## beta-silicon nitride, (0001) surface, 5.8 Å film
AM05 results
calculated E_g (direct): 2.284 eV
experiment: bulk Si3N4 (c (cubic), Fd-3m): band gap 4.8 eV